DFT results

r2SCAN predicts that orthorhombic Ir₃InB₂ in Pmma has a volumetric mass density of 15.4 g/cm³. r2SCAN predicts that orthorhombic LaYCu₄ in Immm has a dip position in the reflection spectrum of 480 nm and a reflectivity at the bottom of the spectral dip of 38 %. r2SCAN predicts that orthorhombic ScPd₆Zn₅ in Cmmm has a scandium 3d density of states at the Fermi energy per eV per scandium atom of 0.59, a palladium 4d density of states at the Fermi energy per eV per palladium atom of 0.11 and a zinc 3d density of states at the Fermi energy per eV per zinc atom of 0.007. r²SCAN+rVV10 predicts that triclinic C₁₂H₉NO₄S₂ in P1̄ has a calculated minimum direct band gap of 3.88 eV. r2SCAN predicts that tetragonal MoPt₁₂Ga₃ in P4/mmm has a d ln μ/d ln V of the magnetic moment μ of 1.94 and a K of 243 GPa. r²SCAN+rVV10 predicts that TeF6 in Pnma has an n-type DOS effective mass of 1.1 m₀, an effective density of states for electrons at T = 300 K of 2.9e+19 cm^-3, an energy offset of the second conduction band from the first of 0.50 eV, a hole effective mass of 13 m₀, a mdh* of 13 m₀ and an effective DOS Nv (T = 300 K) of 1.2e+21 cm^-3. r2SCAN predicts that orthorhombic HfRhAl in Pnma has an electric field gradient Vzz at Al of 2.09 ×10²¹ V/m², an EFG asymmetry parameter η at the Al site of 0.17, an Al quadrupolar coupling constant CQ (absolute value) of 7.42 MHz and a position of the highest-frequency peak in the aluminum NQR spectrum of 2.21 MHz. r2SCAN predicts that the 193Ir Mössbauer spectrum of BaIrAl2 in R-3m has an Ir isomer shift δ (vs. Ir metal) of 0.72 mm/s. r²SCAN+U+rVV10 predicts that triclinic MnGaIBr₄ in P1̄ has a net spin moment of 0.00 μ_B/atom. r²SCAN+U+rVV10 gives triclinic CoAuF₆ in P1̄ an effective mass of electrons in the layer plane of 2.0 m₀, an n-type DOS effective mass of 3.5 m₀, an effective density of states for electrons at T = 300 K of 1.6e+20 cm^-3, a separation between the lowest conduction band and the next one of the same spin of 0.35 eV, a hole effective mass of 3.4 m₀ and an in-plane hole effective mass of 27 m₀. r²SCAN+rVV10 gives monoclinic K₃Ag₃Ta₂S₈ in C2/c a mh* along b of 0.79 m₀, a hole effective mass at 6° from the normal to the bc plane of 9.5 m₀ and a mh* (6° from c) of 31 m₀. r²SCAN+rVV10 predicts that RbKBa2Br6 in R3 has a mn* parallel to the (001) plane of 0.42 m₀ and a me*[001] of 0.43 m₀.